At the DFT-HSE06 level, zirconium replacing niobium (Zr_Nb) in Nb₂GaC MAX phase in P6₃/mmc (1 out of 16) shows an electronic DOS in a window of about ±0.4 eV centered on the Fermi energy of 0.320 states/eV per atom. According to DFT-PBEsol, CsRbHOCl(010) in Cm (8.6 Å slab) has a conduction band minimum below the vacuum level of 0.91 eV. According to HSE12s, Co₂GaGe(110) in Fm3̄m (6.1 Å slab) has a calculated bandgap of 0.00 eV. According to DFT-r2SCAN, the (110) surface of β-PtO2 in Pnnm (6.4 Å film) has a VBM depth below vacuum of 6.95 eV.